First-principles data

DFT (PBEsol) gives the (001) surface plane of fcc Fe (7.0 Å thin film) (remark: not the ground state; doubtful: it includes the strain energy of another functional's geometry) a surface energy σ of 3.1 J m⁻². In the lab, Fe (γ, Fm-3m) shows a mean surface energy of 2.15 J/m² (high temperature, near melting point).
r2SCAN meta-GGA predicts that the (110) surface plane of AlCuNi (I4mm) (10.3 Å thin film) (remark: doubtful: it includes the strain energy of another functional's geometry) has a surface energy σ of 1.6 J m⁻².
DFT (PBE) gives the (311) surface of Ni (Fm-3m) (9.5 Å film) a surface energy σ of 2.3 J m⁻². Experiment gives Ni (Fm-3m) a mean surface energy of 1.81 J/m² (at the melting point).
PET-OMat-S (machine-learned potential) predicts that the (001) surface of Co2GeSi (P21) (9.1 Å film) has a surface energy σ of 1.7 J m⁻².
PET-MAD-S 1.6 (machine-learned potential) gives the (110) surface plane of TiW₂Ta₂C₅ (I4/mmm) (4.4 Å thin film) a surface energy σ of 1.5 J m⁻².
DFT (PBEsol) predicts that the (10-11) surface of Mn4Cu (R-3m) (8.5 Å film) (remark: doubtful) has a surface energy σ of 3.3 J m⁻².
SevenNet-l3i5 (machine-learned potential) gives the (001) surface of CrB-type SrSi (Cmcm) (8.1 Å film) a surface energy σ of 0.6 J m⁻².
rVV10 predicts that the (100) surface plane of Al₂GaInN₄ (I-4) (11.5 Å thin film) (remark: doubtful: it includes the strain energy of another functional's geometry) has a surface energy σ of 2.7 J m⁻².
r2SCAN meta-GGA predicts that the (010) surface of Al4PAs3 (Cm) (9.9 Å film) has a surface energy σ of 0.8 J m⁻².
DFT-LDA predicts that the (110) surface of InAl3 (Pmmm) (9.6 Å film) (remark: doubtful: it includes the strain energy of another functional's geometry) has a surface energy σ of 0.7 J m⁻².
r2SCAN meta-GGA predicts that the (010) surface plane of SrSO₃ (P2₁/m) (10.5 Å thin film) has a surface energy σ of 0.6 J m⁻².
PET-OMat-S (machine-learned potential) predicts that the (100) surface plane of TiCs₂BrICl₄ (I4mm) (3.7 Å thin film) has a surface energy σ of 0.1 J m⁻².
PET-MAD-S 1.6 (machine-learned potential) gives the (11-20) surface plane of AlIn₄N₂Sb₃ (R3m) (8.3 Å thin film) a surface energy σ of 0.2 J m⁻².
MACE-MPA-0 (machine-learned potential) gives the (11-20) surface plane of Al₆Ni (R-3m) (7.0 Å thin film) a surface energy σ of 1.1 J m⁻².
DFT-LDA predicts that the (11-20) surface plane of Si₂CGe (P3m1) (3.5 Å thin film) (remark: doubtful: it includes the strain energy of another functional's geometry) has a surface energy σ of 0.6 J m⁻².
DFT (PBEsol) predicts that the (11-20) surface plane of In₃TeSeS (P3m1) (4.1 Å thin film) has a surface energy σ of 0.3 J m⁻².